In₃AsSSe₂ (100) surface in Pmn2₁, #31, 4.1-Å-thick slab; SevenNet-l3i5 (machine-learned potential); specific surface energy 0.27 J m⁻²